alpha-Al2O3 (R-3c), interstitial Cu, charge +3, spin 1, about S6 symmetry, nucleus: Al with 6 O at 1.80 to 1.98 Å, 2.28 Å from the atom with the most spin, mean of 2 alike by HSE06 (remark: the isotropic part lacks core polarization) → aluminum-27 A-tensor principal value closest to zero -4.58 MHz, ²⁷Al principal hyperfine constant A_ii (middle in magnitude) -6.46 MHz, ²⁷Al principal hyperfine constant A_ii (largest in magnitude) -6.46 MHz
wurtzite aluminum nitride (P63mc), nearest-neighbor V_N–O_N pair, charge -1, spin 1/2, about Cs symmetry, nucleus: Al with 3 N at 1.92 to 1.93 Å and 1 Al at 2.61 Å, 2.61 Å from the atom with the most spin by HSE06 (remark: the isotropic part lacks core polarization) → aluminum-27 A-tensor principal value closest to zero -36.3 MHz, ²⁷Al principal hyperfine constant A_ii (middle in magnitude) -40.7 MHz, ²⁷Al principal hyperfine constant A_ii (largest in magnitude) -44.6 MHz